Simulation summary

According to DFT-r2SCAN, the Sc$_3$In/Ga$_2$AsP(110) metal-semiconductor junction has an interface energy of -1.18 J/m².

According to r2SCAN+rVV10, HgI2 on GaSe has a binding energy of 9.32 meV/Å², a spacing of 3.628 Å and an interface dipole of 0.044 eV.

At the dielectric-dependent PBE0 level, a-Zn$_{0.9}$Ta$_{0.1}$O$_{1.15}$ deposited on 4H-SiC (remark: a learned potential made the glass) shows a calculated insulator gap of 3.562 eV.

At the r2SCAN+rVV10 level, a Zr$_2$Ni(110)/YbIn(111) junction shows a work of separation of 3.25 J/m², a shortest distance across of 2.60 Å and a contact potential of -0.66 eV.

According to HSE06 + spin-orbit coupling, In0.4375Al0.5625As/GaAs0.25Sb0.75 on In0.4375Al0.5625As(001) has an electron barrier from the first layer into the second of 0.076 eV, a hole barrier from the first layer into the second of -1.009 eV, a calculated first layer's gap of 1.589 eV and a calculated second layer's gap of 0.656 eV.

At the DFT-r2SCAN level, the Fe$_3$Ti–a-Al$_2$O$_3$ interface (remark: a learned potential made the glass) shows a work function of the parted electrode of 3.560 eV and a unrelaxed work of separation of 3.046 J/m².

According to r2SCAN+rVV10, a cubic HfO$_2$(110)/GeSe(100) junction has a work of separation of 0.87 J/m², a shortest distance across of 1.83 Å and an interface dipole of -1.63 eV.

According to r2SCAN+rVV10, Fm-3m VN(100) on Pnnm In4Se3(010) (remark: this method failed a lab check: work of separation) has a work of separation of 0.45 J/m².

According to r2SCAN+rVV10, a Ca$_2$Pt$_3$O$_8$(0001)/V$_2$O$_5$(001) junction has a work of separation of 0.75 J/m², a shortest distance across of 2.37 Å and an interface dipole of -2.71 eV.

According to r2SCAN with hybrid band edges, amorphous Sc0.6Zr0.4O1.7 on GaN (remark: a learned potential made the glass) has a hole barrier of 1.22 eV.

At the r2SCAN+rVV10 level, a Zr(0001)/AlInN$_2$(010) [wurtzite (10-10)] junction (remark: this method failed a lab check: work of separation) shows a work of separation of 4.03 J/m².

At the DFT-r2SCAN level, the Mo$_3$Si/Si(111) metal-semiconductor junction, with Ti segregation shows an interface energy of 0.55 J/m².